Q: What does DFT-PBE give for Ge replacing Si (site 1 of 8) in orthorhombic VNbTi₂Si₈ (Pmm2) (6.25% Ge-doped)?
A: The density of states within about 0.4 eV of the Fermi energy is 0.453 states/eV per atom.

Task: estimate the DFT-PBEsol result for monoclinic GaB₅Sb₃As₃ (Cm).
Answer: density of states within about 0.4 eV of the Fermi energy 0.073 states/eV per atom

Task: estimate the DFT-PBE result for hexagonal AlTi₂Hf₂N₃ (P6₃/mmc).
Answer: density of states within about 0.4 eV of the Fermi energy 0.292 states/eV per atom

Q: What does DFT-PBE give for cubic Mn₄CdZnS₈ (F-43m)?
A: The density of states within about 0.4 eV of the Fermi energy is 0.619 states/eV per atom, the DOS spin polarization near EF is -70.35 % and the largest local spin magnetic moment μ_spin is 2.050 Bohr magnetons.

Task: estimate the DFT-r2SCAN result for La replacing Ba in trigonal BaSi₂ (site fraction 1/9).
Answer: density of states within about 0.4 eV of the Fermi energy 0.317 states/eV per atom

Task: estimate the DFT-PBEsol result for monoclinic InPd₂CaSr (Cc).
Answer: density of states within about 0.4 eV of the Fermi energy 0.452 states/eV per atom and E_mix (ref. Sr₂Pd₂In and Ca₂Pd₂In, both C2/c) 7.053 meV/atom

Q: What does DFT (LDA) give for orthorhombic Ni₃CoZr₂Si₄ (C222)?
A: The density of states within about 0.4 eV of the Fermi energy is 0.630 states/eV per atom, the DOS spin polarization near EF is -1.68 % and the largest local spin magnetic moment μ_spin is 0.444 Bohr magnetons.

Task: estimate the DFT-PBE result for Au2Na (Fd-3m).
Answer: density of states within about 0.4 eV of the Fermi energy 0.258 states/eV per atom

Q: What does MS2 give for Mn replacing Ni in hexagonal Ni₂SbTe₂ (P6₃/mmc) (25% Mn-doped)?
A: The density of states within about 0.4 eV of the Fermi energy is 0.500 states/eV per atom, the DOS spin polarization near EF is -2.34 %, the cell spin magnetic moment is 3.477 Bohr magnetons and the largest local spin magnetic moment μ_spin is 3.261 Bohr magnetons.

Task: estimate the DFT-PBEsol result for a neutral Sc-on-Ta antisite in hexagonal InTaScC (P6₃mc) (+0.8% biaxial strain in the (0001) plane, 32-atom supercell).
Answer: density of states within about 0.4 eV of the Fermi energy 0.364 states/eV per atom

Task: estimate the DFT-PBEsol result for Sn substituting for Bi in InCo3BiS2 (R-3m) (1 in 4).
Answer: density of states within about 0.4 eV of the Fermi energy 0.556 states/eV per atom, DOS spin polarization near EF 4.50 %, cell spin magnetic moment 2.374 Bohr magnetons and largest local spin magnetic moment μ_spin 0.229 Bohr magnetons

Task: estimate the DFT-r2SCAN result for rhombohedral Si₃C (R-3m).
Answer: density of states within about 0.4 eV of the Fermi energy 0.127 states/eV per atom

Q: What does optB88-vdW give for W substituting for Mo in TaMoS4 (P-6m2) (1 in 4)?
A: The density of states within about 0.4 eV of the Fermi energy is 0.335 states/eV per atom.

Q: What does DFT-PBEsol give for hexagonal ordered Zr₀.₅Ti₀.₅N (P-6m2)?
A: The density of states within about 0.4 eV of the Fermi energy is 0.292 states/eV per atom.

Q: What does rSCAN give for hexagonal Ni₅Gd (P6/mmm)?
A: The density of states within about 0.4 eV of the Fermi energy is 0.896 states/eV per atom, the DOS spin polarization near EF is -43.03 % and the largest local spin magnetic moment μ_spin is 6.738 Bohr magnetons.

Task: estimate the DFT-PBE result for tetragonal AlHf₂ (I4/mcm).
Answer: density of states within about 0.4 eV of the Fermi energy 0.990 states/eV per atom

Q: What does DFT-r2SCAN give for In3GaN3As (Pm)?
A: The density of states within about 0.4 eV of the Fermi energy is 0.090 states/eV per atom.

Q: What does DFT (LDA) give for B replacing O in spinel Ti₂LiO₄ (Fd-3m) (6.25% B-doped)?
A: The density of states within about 0.4 eV of the Fermi energy is 0.178 states/eV per atom.

Task: estimate the DFT-PBEsol result for orthorhombic NbTiGe₄ (F222).
Answer: density of states within about 0.4 eV of the Fermi energy 0.364 states/eV per atom

Q: What does DFT-PBEsol give for L10 PtPd (remark: doubtful)?
A: The density of states within about 0.4 eV of the Fermi energy is 1.526 states/eV per atom.

Task: estimate the PBE+D3(BJ) result for trigonal PtHfSe₄ (P-3m1) (remark: doubtful: the average over energy may be far from the value at the Fermi level itself, and can even change the other way).
Answer: density of states within about 0.4 eV of the Fermi energy 0.150 states/eV per atom

Q: What does DFT (LDA) give for trigonal TiZrHfSe₆ (P3m1)?
A: The density of states within about 0.4 eV of the Fermi energy is 0.225 states/eV per atom.

Task: estimate the PW91 result for pyrite-type PdS₂.
Answer: density of states within about 0.4 eV of the Fermi energy 0.566 states/eV per atom

Q: What does DFT-PBEsol give for Mg substituting for Ti (site 3 of 3) in Ti6GaAlC2 (P4/mmm) (16.7% Mg)?
A: The density of states within about 0.4 eV of the Fermi energy is 0.672 states/eV per atom.